Crystal	Symmetry	Case	Theory	Remark	Result
Al1 C1 Fe1 Sc2	P4/mmm	at 9 GPa	r2SCAN	-	electronic DOS in a window of about ±0.2 eV centered on the Fermi energy 0.458 states/eV per atom
Ag2 Li2 Mo1 O4	C2/m	lattice parameters set to Na2Li2MoO4 values	r2SCAN	-	electronic DOS in a window of about ±0.2 eV centered on the Fermi energy 0.173 states/eV per atom; spin polarisation of the electronic states near the Fermi level 49.14 %; maximum local spin moment 0.564 μ_B
Co2 Cu1 Pt1	Pmmm	-	HSE06	-	electronic DOS in a window of about ±0.2 eV centered on the Fermi energy 0.346 states/eV per atom; spin polarisation of the electronic states near the Fermi level -41.75 %; maximum local spin moment 2.227 μ_B
C1 Hf2 N1	C2/m	-	rMS-RPBEl	-	electronic DOS in a window of about ±0.2 eV centered on the Fermi energy 0.213 states/eV per atom
Ti2ZrSe5Te	P3m1	-	rev-vdW-DF2	-	electronic DOS in a window of about ±0.2 eV centered on the Fermi energy 0.308 states/eV per atom
Mo4 Nb2 Ta3	P-3m1	-	r2SCAN	-	electronic DOS in a window of about ±0.2 eV centered on the Fermi energy 0.744 states/eV per atom
Fe7 Ti2	Fmmm	-	r2SCAN	doubtful	electronic DOS in a window of about ±0.2 eV centered on the Fermi energy 0.625 states/eV per atom; spin polarisation of the electronic states near the Fermi level -33.09 %; maximum local spin moment 2.768 μ_B
C3 Mo4	R-3m	-	r2SCAN	-	electronic DOS in a window of about ±0.2 eV centered on the Fermi energy 0.470 states/eV per atom; Hill-averaged shear modulus GH 121.0 GPa; Hill-averaged Young's modulus 316.7 GPa; C11 472.1 GPa; C12 168.8 GPa; C13 181.6 GPa
Ga1 Mn4 Zn1	Cmmm	lattice parameters set to Mn4GaAl values	MGGAC	-	electronic DOS in a window of about ±0.2 eV centered on the Fermi energy 0.983 states/eV per atom
MgCu2Zn6	C2/m	on the lattice of MgAu2Zn6	HSE06	-	electronic DOS in a window of about ±0.2 eV centered on the Fermi energy 0.263 states/eV per atom
N4 Sc3 Ti2	R-3m	-	r2SCAN	-	electronic DOS in a window of about ±0.2 eV centered on the Fermi energy 0.382 states/eV per atom
B2 Co1 Fe1	Pmc21	-	AM05	doubtful: the average over energy may be far from the value at the Fermi level itself, and can even change the other way	electronic DOS in a window of about ±0.2 eV centered on the Fermi energy 0.603 states/eV per atom
Fe1 O6 Ru1 Sb2	Cm	-	LAK	-	electronic DOS in a window of about ±0.2 eV centered on the Fermi energy 0.187 states/eV per atom; spin polarisation of the electronic states near the Fermi level -99.89 %; maximum local spin moment 4.114 μ_B
Cr1 Mn1 V4	P4/mmm	(100)-plane biaxial strain: +1.2%	TASK	-	electronic DOS in a window of about ±0.2 eV centered on the Fermi energy 0.782 states/eV per atom
Cu2 Ga2 La1	P4/nmm	lattice parameters set to SrCu2Ga2 values	r2SCAN	-	electronic DOS in a window of about ±0.2 eV centered on the Fermi energy 0.571 states/eV per atom
Pt2 Sn1 Y1	P63/mmc	uniaxial strain ∥ [1-100]: +3%, transverse dimensions constant	PBEsol	-	electronic DOS in a window of about ±0.2 eV centered on the Fermi energy 0.460 states/eV per atom; strain energy 12.05 meV/atom; longitudinal stress in uniaxial tension (+) or compression (−) 6.274 GPa